Simulation summary

When Cs2AgPbBr3Cl3 [Fmm2, no. 42] is calculated with rev-vdW-DF2 (remark: doubtful: it includes the strain energy of another functional's geometry), the energy relative to the composition-weighted average of Cs2AgPbCl6 and Cs2AgPbBr6 in their I4/m forms is 4.482 meV per atom.